Calculated properties

| Compound | System | Functional | Remark | Result |
|---|---|---|---|---|
| MgO | substitutional Ti on the Mg site next to substitutional N on the O site, q = -1, S = 1, approximate C2 symmetry | r²SCAN on HSE06 geometries | - | net unpaired spin on all magnesium atoms combined 0.09 electrons; net unpaired spin on all nitrogen atoms combined 0.03 electrons; net unpaired spin on all oxygen atoms combined 0.24 electrons; net unpaired spin on all titanium atoms combined 1.64 electrons |
| beta-Si3N4 | substitutional P on the Si site next to substitutional Mg on the Si site, q = +1, S = 1, approximate C1 symmetry | DD-PBE0 on HSE06 geometries | - | net unpaired spin on all magnesium atoms combined 0.00 electrons; net unpaired spin on all nitrogen atoms combined 2.00 electrons; net unpaired spin on all phosphorus atoms combined 0.00 electrons; net unpaired spin on all silicon atoms combined 0.00 electrons |
| rutile (TiO2) | substitutional Mg on the Ti site next to substitutional Mg on the Ti site, charge state -1, total spin 1/2, approximate point group C1 | r²SCAN on HSE06 geometries | this charge is never the stable one | net unpaired spin on all magnesium atoms combined 0.01 electrons; net unpaired spin on all oxygen atoms combined 1.02 electrons; net unpaired spin on all titanium atoms combined -0.02 electrons |